Computed values

NaTl3Tc2O8 [C2/m] by HSE -> computed smallest direct gap 1.41 eV
Au1 La6 Pd1 [I4/mmm, no. 139] by r²SCAN -> bare intraband plasma frequency ħω_p 3.27 eV, lowest unscreened intraband plasma energy over electric-field directions 2.94 eV, lowest plasmon excitation energy 10.27 eV, −ε$_{1}$/ε$_{2}$ at 633 nm 0.78, solar-weighted absorptance of an optically thick sample 31 %, daylight transmission at 10 nm thickness 23 %
Fe1 Rh5 Ti4 [P4/mmm, no. 123] by r²SCAN -> ρλ along the worst axis 32.4 ×10⁻¹⁶ Ω m², current spin polarization -5 %
O2 Pu2 Se1 [P$\bar{3}$m1, no. 164] by r²SCAN -> magnetization 1.23 T
Li3 Se6 Tl1 U2 [C2/m, no. 12] by r²SCAN+rVV10 -> magnetization 0.15 T
Li2Al2CrSbO8 [Cm] by r²SCAN+U -> Sb 5p electron count per atom (filled states) 1.1, barycentre of the filled part of the Sb 5p band referenced to the valence band edge E$_{v}$ -5.70 eV, O 2p electron count per atom (filled states) 5.1, barycentre of the filled part of the O 2p band referenced to the valence band edge E$_{v}$ -3.47 eV
Ba3 Cd1 O9 Pu2 [P$\bar{3}$m1, no. 164] by HSE -> computed smallest direct gap 3.06 eV
Au1 I3 K1 [P2$_{1}$/c, no. 14] by r²SCAN+rVV10 -> K 3p electron count per atom (filled states) 6.0, barycentre of the filled part of the K 3p band referenced to the valence band edge E$_{v}$ -13.29 eV, Au 5d electron count per atom (filled states) 9.5, barycentre of the filled part of the Au 5d band referenced to the valence band edge E$_{v}$ -3.54 eV, I 5p electron count per atom (filled states) 5.4, barycentre of the filled part of the I 5p band referenced to the valence band edge E$_{v}$ -1.87 eV
O6 Re1 Sb1 [P2$_{1}$/m, no. 11] by r²SCAN -> ΔH$_{f}$ -1.50 eV per atom
lanthanum oxyfluoride (LaOF) [Pnma, no. 62] by r²SCAN shifted to the HSE06 gap -> refractive index at 589 nm for light polarized along a 1.83, refractive index n$_{b}$ at 589 nm 1.85, n (E ∥ c, λ = 589 nm) 1.82
V6IrGe [Pm-3] by r²SCAN -> R at λ = 450 nm 63 %, R at λ = 550 nm 65 %, R at λ = 633 nm 65 %, R at λ = 650 nm 65 %
Au1 Ga2 Ir1 La1 [P4/nmm, no. 129] by r²SCAN -> density of states at the Fermi level 0.64 per eV per atom
Ge1 In2 Si1 Sr1 [P3m1, no. 156] by r²SCAN -> ρλ along the worst axis 164 ×10⁻¹⁶ Ω m²
Mg2 Pt1 Zn6 [P$\bar{3}$m1, no. 164] by r²SCAN -> bare intraband plasma frequency ħω_p 6.00 eV, lowest unscreened intraband plasma energy over electric-field directions 5.67 eV, lowest plasmon excitation energy 12.57 eV, −ε$_{1}$/ε$_{2}$ at 633 nm 1.1, solar-weighted absorptance of an optically thick sample 23 %, daylight transmission at 10 nm thickness 24 %
Ag2 Ba1 Ga1 Ge1 [P4/nmm, no. 129] by r²SCAN -> d$_{NN}$(Ag–Ge) 2.67 Å, d$_{NN}$(Ag–Ga) 2.69 Å, d$_{NN}$(Ba–Ge) 3.49 Å
Be2 Na6 O5 [P4$_{2}$/mnm, no. 136] by r²SCAN -> distance to the convex hull 0.0 meV atom⁻¹, E$_{coh}$ per atom 4.10 eV per atom, ρ 2.43 g/cm³; vs measured: Be2 Na6 O5 (tetragonal): density = 2.38 g/cm³